Calculated properties

At the r2SCAN+U level, maricite-type AgMnVO4 shows a V/N of 12.5 A^3/atom.

According to r²SCAN, Hf5Co8Rh2In5 [I4/m] has a magnetization M of 0.00 μ_B/atom.

According to r2SCAN+rVV10, CrP4 [P21/c] has a formation energy from the elements of -0.29 eV/atom.

According to r²SCAN, SnMo2O6 [P21] has a largest site-resolved magnetic moment of 0.62 μB and a saturation magnetization of 0.00 T.

At the r²SCAN level, MnSc2AlO6 [P-6m2] shows a mass density of 4.17 g/cm³ and a cohesion energy of 6.44 eV/atom.

According to r²SCAN, nickel sulfide (Ni3S4) [Fd-3m] has a mass density of 4.84 g/cm³, a decomposition energy (negative if stable) of -23 meV/atom, a cohesion energy of 4.17 eV/atom and a DOS(E_F) of 0.41 per eV per atom. Experimentally, Ni3S4 (Fd-3m) has a density of 4.7 g/cm³.

According to r²SCAN, Sc5MgSi [Cmcm] has a V/N of 22.9 A^3/atom.

According to r2SCAN+rVV10, Ti2Nb7WSe14S2 [P-6m2] (remark: the magnetic order is undecided) has a magnetization M of 0.06 μ_B/atom.